Computed values

compound  symmetry  system  theory  remark  binding energy (positive for attraction) [eV]
Cu  Fm-3m  Ru-Cl pair (Ru on Cu's site and Cl on Cu's site), 108-site supercell, 3.86 Å apart, on lattice sites 3.57 Å apart, sharing 4 host neighbours  DFT-r2SCAN  this method missed its lab check on indium's pairs in Cu and Ag; the interaction reaches far, so further shells and periodic images may matter; may not be converged with the k-mesh  -0.028